With DD-PBE0, we obtain for diffusion of the O vacancy in bulk monoclinic ZrO2 (in the +2 charge state) (remark: not checked against measurements; no finite-size charge correction) a migration energy barrier of 0.74 eV.

Calculations on HF2⁻ attack on the germanium model cluster GeH(GeH3)F-H in water with cleavage of the Ge–H bond (extra explicit H2O: 3, etchant: 1 mol/L, pathway: direct, no adduct) with ωB97M-V/C-PCM//B3LYP-D4 (remark: this method missed its lab check) yield a relative Gibbs energy of the pre-reactive complex (25 °C, separated reactants as zero) of 16.9 kJ/mol, a Gibbs energy of the transition state relative to the separated reactants (Ge-F forms, Ge-O forms, Ge-H breaks and 2 H transfers, 25 °C) of 130.7 kJ/mol and a product-complex free energy at 25 °C, referenced to the free reactants of -8.5 kJ/mol.

Calculations on an ordered monolayer of the phosphonic acid C11H23O3P (R-PO(OH)2 → RPO3H* + ½ H2, R = undec-10-enyl) on adsorbate-free Mo(110) surface (grafting density 4.77 molecules/nm², 1 per simulation cell) with rev-vdW-DF2 yield a number of gauche defects in the chains of 0 per cell, an avg. no. of bonds to substrate of 3 per molecule and an average distance from the adsorbate's O to the surface Mo atoms it is bonded to of 2.27 Å.

With r2SCAN+rVV10, we obtain for a shorted metal-ferroelectric-metal structure of Pca2_1 Hf0.5Zr0.5O2(001) with Ag(111) as top and bottom electrodes (8 cation planes thick, ordered alloy, fcc Ag strained to fit the film, abrupt single-domain model, polarization counted from cubic fluorite, at the interface that the polarization points away from) (remark: not checked against measurements) an interfacial O–Ag contact density (O in the film, Ag in the electrode) of 13.9 per nm², a minimum O(film)–Ag(electrode) interatomic distance d_min of 2.17 Å, a mean contact distance d(O_film–Ag_electrode) of 2.34 Å, an interfacial Zr–Ag contact density (Zr in the film, Ag in the electrode) of 7.6 per nm², a minimum Zr(film)–Ag(electrode) interatomic distance d_min of 3.41 Å and a mean contact distance d(Zr_film–Ag_electrode) of 3.61 Å.

With HSE06 on r2SCAN geometries, we obtain for a hydroxyl's H at an O vacancy holding two H (charge +2) in low-density a-InGaZnO4 model with ρ = 5.24 g·cm⁻³ (remark: such values missed their lab check, which had only other elements; a learned potential made the glass; some sites include a lasting rearrangement of the glass) a magnitude of the ²H NQCC C_Q, 8-site average of 0.264 MHz, a ²H nuclear quadrupole coupling constant C_Q (absolute value, minimum over 8 sites) of 0.181 MHz, a max abs(C_Q) for ²H over 8 sites of 0.312 MHz and a 1σ variation over 8 sites in the unsigned ²H NMR quadrupolar coupling C_Q of 0.046 MHz.

With LDA, we obtain for Pca2₁ Hf0.5Zr0.5O2 with 6.25% Ni on cation sites, compensated by vacancies on 3.12% of O sites (zero external stress, single Hf15Zr15Ni2O62 SQS cell, concerted ferroelectric switching by O migration across the cation layers via Pbcm) (remark: not checked against measurements) a polarisation switching barrier of 163.0 meV per formula unit and an energy of the switched state relative to the initial state, with the dopant sites unchanged of 25.7 meV per formula unit.

Calculations on thermal rhodium ALD on Rh(211) with CpRh(ethylene)2 pulsed first and O3 second (doses: 10 Pa for 2 s then 100 Pa for 10 s, with 5 s purges) with a mean-field microkinetic model on optB88-vdW//rev-vdW-DF2 (worse than guessing on published processes) (remark: this model missed its lab check; every site acts as a step edge in the model; the precursor already loosens a ligand as it lands; the model has no sink for the precursor's carbon, so any that stays limits growth; saturation is unsure, as dense layers rebuild the surface; near this end, the cycles swing, perhaps falsely, and their mean is taken) yield a lower bound of the atomic layer deposition temperature window, scanned over 50–400 °C of 175 °C.

Calculations on the etch step (*O)2(*S)SiF + HF(g) + HF(g) → (*O)2SiF2 + *SH + HF(g) (HF breaking the Si-S back bond, with a second HF as the proton's relay; S in place of one of the site's O neighbours) on (101)-oriented α-cristobalite SiO2 with 4.9 single surface silanol groups per square nanometer (1.63 nm² supercell) with transition-state theory on r2SCAN+rVV10 (remark: this method missed its lab check on barriers) yield a log10 of the elementary-step rate constant in s⁻¹ from the adsorbed state at T = 25 °C of -7.3, a log10 of the elementary-step rate constant in s⁻¹ from the adsorbed state at T = 250 °C of 0.7 and a log10 of the elementary-step rate constant in s⁻¹ from the adsorbed state at T = 600 °C of 4.9.

With ωB97M-V//ωB97X-D3(BJ), we obtain for the gas-phase ion-pair formation e⁻ + FeOCl2 → FeOCl⁺ + Cl⁻ + e⁻ (remark: not checked against measurements) a thermochemical threshold E_th(0 K) of 9.10 eV.

Calculations on the second intermediate in the aqueous oxidation of the Si-Ge bond of Si(GeH3)(OH)2-GeH3 (a cluster model of SiGe) by H2O2 with F⁻ (3 further explicit waters, etchant at 1 mol/L, its parts already together, multistep oxidation; at this point: with the bond broken and a new group on the center) with ωB97M-V/SMD//B3LYP-D4 yield an IAO charge on the central Si atom of 1.62 e, a net atomic charge of the leaving Ge from IAO population analysis of -0.38 e and a Wiberg bond index of the newly formed Si–F bond of 0.60.

With ωB97X-D3(BJ), we obtain for gaseous ZnEtF (name: ethylfluorozinc) a Zn Hirshfeld charge of 0.57 e, an ethyl ligand charge (Hirshfeld) of -0.18 e and a F Hirshfeld charge of -0.40 e.

With rev-vdW-DF2, we obtain for the band of the O-H stretch of OH bonded to Hf (one mode per cell) at the reacting site before the step O-H* + SiMe3(NMe2) → O-SiMe3* + HNMe2 on (-111) facet of monoclinic HfO2 hydroxylated to 2.3 terminal and 2.3 bridging OH sites per nm² (1.3 nm² supercell) a ⟨d⟩ of the stretching bonds of 0.972 Å.